Computed values

- O8SnSr6 (Fm-3m, #225): N12 volume 17 Å³/atom